[harmonic transition-state theory on RPBE//rev-vdW-DF2] the reaction Si(CH3)(OH)* → CH3* + SiOH* on Ru(0001): log10 of the forward rate constant in s⁻¹ (200 °C) = 8.1, log10 of the forward rate constant in s⁻¹ (300 °C) = 9.0, log10 of the forward rate constant in s⁻¹ (400 °C) = 9.6, log10 of the backward rate constant in s⁻¹ (300 °C, per site at unit coverages) = 6.7
[transition-state theory on HSE06-D3(BJ)//r2SCAN+rVV10] amorphous Al2O3 with 7.2 OH per 100 Å² of surface, reaction O-H* + AlMe2(OiPr) → O-AlMe2* + iPrOH (AlMe2(OiPr) = isopropoxodimethylaluminium) at a full inhibitor layer of acetylacetone (enol) (bound by Hacac + OH* → C5H7O2* + H2O; 3.6 per nm²), less one molecule per cell,, at a gas pressure of 10 Pa, in a 1.11 nm² simulation cell (remark: not checked against measurements; from a constrained structure, not a true saddle; one patch of a glass that a learned potential made; the slab has a lower form; with estimated vibrations): Arrhenius activation energy of the reaction from the adsorbed state (250 °C) = 0.55 eV, log10 of the rate constant of the reaction from the adsorbed state in s⁻¹ (250 °C) = 8.6, log10 of the reaction probability per collision (250 °C) = -0.7
[LC-ωPBE-D3(BJ)/SMD//B3LYP-D4] the aqueous oxidation of the Si-H bond of Si(SiH3)(SnH3)(OH)-H (a cluster model of SiGeSn) by H2O2, 3 further explicit waters, etchant at 1 mol/L, one-step oxidation (remark: this method missed its lab check; B3LYP-D4 and ωB97M-V disagree, so the saddle may be misplaced; a lower path may exist): Gibbs energy barrier at 25 °C (largest rise from the reactants or any minimum reached first) = 184.4 kJ/mol, log10 of the Eyring rate per bond in s⁻¹ (25 °C, 1 mol/L of etchant) = -19.5
[LAK with a full core hole on r2SCAN geometries] InGaZnO4 quenched into the amorphous state at 3 K ps⁻¹, O atom (neighbours Ga at 1.83 Å (which has 5 O), In at 2.11 Å (5 O), In at 2.20 Å (6 O)), sample 1, generated by quenching, no defect introduced, smeared by 1 eV, energy axis anchored to the peak position measured for ZnO (remark: such values missed their lab check; a learned potential made the glass): onset of the O K-edge absorption (where the cross-section reaches 0.25 Mb) = 531.79 eV, centroid of the O K-edge absorption (over 528 to 548 eV) = 538.13 eV, peak energy of the O K-edge absorption (1st of 2 peaks) = 533.5 eV, peak energy of the O K-edge absorption (2nd of 2 peaks) = 537.4 eV
[a collision-limit estimate on CCSD(T)//PBE0-D3(BJ)] the gas-phase reaction AlH2(NEt2) → AlH(NEt2) + H (remark: not checked against measurements): log10 of an upper bound on the high-pressure rate constant in s⁻¹ (200 °C) = -22.8, log10 of an upper bound on the high-pressure rate constant in s⁻¹ (300 °C) = -15.8, log10 of an upper bound on the high-pressure rate constant in s⁻¹ (400 °C) = -11.0
[HSE06 on r2SCAN geometries] amorphous In-Ga mixed oxide with a molar In-to-Ga ratio of 1:2, Ga atom (neighbours O at 1.87, 1.88, 1.90, 1.96 and 2.12 Å; nearest metal Ga at 2.93 Å; 2.51 Å from the defect) at interstitial H (charge 0; as H on metal; nearest metals Ga at 2.1 Å, Ga at 2.5 Å, In at 2.5 Å, Ga at 2.6 Å and Ga at 3.1 Å) (remark: a learned potential made the glass; this form is never the stable one in HSE06): net s spin on the atom (in its PAW sphere) = -0.002 electrons, net p spin on the atom (in its PAW sphere) = -0.002 electrons, net d spin on the atom (in its PAW sphere) = 0.001 electrons
[r2SCAN+rVV10] amorphous MoO3 with 4.1 OH per nm² (a model of molybdenum's native oxide), reaction butanal → C4H7O* + H* (as an enolate), 1.46 nm² cell (remark: this method missed its lab check on barriers; one patch of a glass that a learned potential made): activation barrier (from the adsorbed state) = 1.39 eV, transition-state energy (relative to the separated reactants) = 0.32 eV
[HSE06 on r2SCAN geometries] amorphous In-Ga oxide (In:Ga = 1:1), In atom (bonded to 5 O; 3.35 Å from the defect) at interstitial H (charge +1; as a hydroxyl; nearest metals In at 2.7 Å, In at 2.7 Å, In at 2.9 Å, Ga at 2.9 Å and In at 3.0 Å) (remark: such values missed their lab check, which had only other elements; a learned potential made the glass): quadrupole coupling C_Q of ¹¹⁵In = 245 MHz
[rev-vdW-DF2 with spin-orbit coupling] stack of MoS2, MoS2 and WS2 (bottom to top) in AbA BcB AbA stacking, stacking written from the bottom layer up, anion sites capitalized, lattice mismatch fully accommodated by strain (remark: not checked against measurements): share of the conduction band minimum on layer 2 from the bottom = 41 %, share of the conduction band minimum on layer 3 from the bottom = 13 %
[ωB97M-V//ωB97X-D3(BJ)] gaseous Ru(PH3), name: (phosphine)ruthenium (remark: the singlet is spin-contaminated, so the true gap is probably about twice this; a species has a lower, rearranged form): electronic energy of the singlet relative to the triplet = 0.31 eV
[detailed balance with unit sticking on r2SCAN+rVV10//rev-vdW-DF2] adsorbed CH3NH2 on Cu(111) (remark: the same calculation in rev-vdW-DF2 missed its lab check on binding energies): log10 of the desorption rate constant in s⁻¹ (200 °C) = 6.5, log10 of the desorption rate constant in s⁻¹ (300 °C) = 8.1, log10 of the desorption rate constant in s⁻¹ (400 °C) = 9.2
[r2SCAN+rVV10] a free-standing (101) film of 5 cation layers cut from tetragonal (P42/nmc) ZrO2, indexed on a 3.6 × 3.6 × 5.2 Å cell, bare (remark: not checked against measurements): mean bond length of O bound to 3 cations (at the surface) = 2.24 Å, mean Bader charge of O bound to 3 cations (at the surface) = -1.34 e, mean bond length of O bound to 4 cations (at the surface) = 2.21 Å, mean Bader charge of O bound to 4 cations (at the surface) = -1.34 e
[PBE0-D3(BJ)//ωB97X-D3(BJ)] gas-phase dipolar dissociation e⁻ + CdS → Cd⁺ + S⁻ + e⁻ (remark: not checked against measurements): thermochemical threshold energy at 0 K = 7.77 eV
[r2SCAN+rVV10] Ge(110), with one H on each top Ge atom, etch step (*Ge)(*GeH)GeF2 + HCl(g) → (*Ge)GeClF2 + *GeH2 (HCl breaking the Ge-Ge chain bond; once the site has reacted with 1 HF), 1.36 nm² cell: zero-point correction to the activation barrier (from the adsorbed state) = -0.11 eV, zero-point correction to the transition-state energy (relative to the separated reactants) = -0.06 eV, zero-point correction to the adsorption energy before reaction = 0.05 eV, zero-point correction to the reaction energy (from the separated reactants to the product) = 0.05 eV
[PBE0-D3(BJ) on r2SCAN+rVV10 geometries] porous carbon-doped oxide (SiCOH) with a methyl-to-silicon ratio of 2:3 (Si27C18O45H54 supercell), one NH3 molecule, most favorable site in one cell, center to nearest glass atom 2.56 Å before insertion, shortest contact after insertion 2.30 Å for H–O (remark: not checked against measurements; the glass is a bond-switching model): solution energy (from the free gas, negative if bound) = -0.38 eV
[r2SCAN+rVV10] Ga-site In in free-standing GaSe single layer (remark: a lower bound, as the guest's own compounds aren't counted; not checked against measurements): formation energy when neutral (Ga-rich, with In from solid In) = 0.18 eV, formation energy when neutral (Se-rich, with In from solid In) = -1.08 eV
[transition-state theory on ωB97M-V//r2SCAN+rVV10] amorphous HfO2 with 6.7 OH per 100 Å² of surface, reaction O-H* + Hf(NMe2)4 → O-Hf(NMe2)3* + HNMe2 (Hf(NMe2)4 = tetrakis(dimethylamido)hafnium) at a full inhibitor layer of 1,2,4-triazole (bound by triazole + OH* → C2H2N3* + H2O; 4.2 per nm²), less one molecule per cell,, at a gas pressure of 10 Pa, in a 1.19 nm² simulation cell (remark: not checked against measurements; from a constrained structure, not a true saddle; one patch of a glass that a learned potential made; the top may be a constrained point on the way into the layer; with estimated vibrations): Arrhenius activation energy of the reaction from the adsorbed state (250 °C) = 0.51 eV, log10 of the rate constant of the reaction from the adsorbed state in s⁻¹ (250 °C) = 8.2, log10 of the reverse rate constant in s⁻¹ (250 °C) = 3.9, log10 of the reaction probability per collision (250 °C) = -6.5
[HSE06 on r2SCAN geometries (VASP)] C (Fd-3m, no. 227), C-site Sn at the (111) ISF, defect charge of 0 (remark: not checked against measurements): segregation energy (on the site nearest the fault plane, negative if bound) = -0.833 eV
[ωB97M-V//ωB97X-D3(BJ)] gaseous AsH2(NMe2), name: (dimethylamino)arsine: change in the cation's energy on relaxing from the neutral's geometry = -0.76 eV
[RPBE//rev-vdW-DF2] Rh(CH2CHCH2)(CH2CHCH) on Al/Rh-terminated RhAl(110) (remark: the same calculation in rev-vdW-DF2 missed its lab check): formation energy (against Rh(s), CH4(g) and H2(g)) = 6.93 eV
[RPBE//r2SCAN+rVV10] (101)-oriented SiO2 in the alpha-cristobalite phase with 4.9 surface F atoms per nm², etch step (*O)3SiF + FNO(g) → (*O)2SiF2 + *ONO (FNO breaking the Si-O back bond), computational cell spanning 1.63 nm² in the surface plane (remark: not checked against measurements): adsorption energy before reaction (negative if bound) = 0.08 eV, reaction energy (from the separated reactants to the product) = 1.09 eV, reaction energy (from the separated reactants to the product, at the best site found) = 1.02 eV
[transition-state theory on r2SCAN+rVV10] amorphous Si3N4 with surface densities of 4.3 NH2 and 4.3 NH per nm², reaction [C2HN3]H* + RuO4 → [C2HN3]ORuO2(OH)* at a full inhibitor layer of 1,2,4-triazole (bound by triazole + NH2* → C2H2N3* + NH3; 3.4 per nm²), less one molecule per cell,, at a gas pressure of 10 Pa, in a 1.16 nm² simulation cell (remark: not checked against measurements; its edge-sharing tetrahedra may be unusually reactive; one patch of a glass that a learned potential made; the slab has a lower form; with estimated vibrations): log10 of the net rate per site in s⁻¹, ignoring competing reactions (150 °C) = -5.6, log10 of the net rate per site in s⁻¹, ignoring competing reactions (250 °C) = -4.5, log10 of the net rate per site in s⁻¹, ignoring competing reactions (350 °C) = -3.7
[HSE06 on r2SCAN+rVV10 geometries] monoclinic (P21/c) Hf0.5Zr0.5O2 with Lu on 6.25% of the cation sites and compensating vacancies on 1.56% of the O sites, stress-free, one quasi-random Hf15Zr15Lu2O63 cell (remark: not checked against measurements): energy relative to the polar Pca21 phase = -58.9 meV per formula unit
[DFT (r2SCAN)] titanium at the coincidence interface joining Cu(111) to bcc Ta(110), 1 solute per 0.78 nm², 14:10 surface unit cell match, twist angle 10.2°, Ta strain 3.1% and -2.7% (remark: not checked against measurements; an idealized interface, with no sites tried inside the Ta; the conductor would break within itself first): free-surface segregation energy from a substitutional site in bulk Cu (negative if bound) (solute on the Ta fracture surface) = 0.33 eV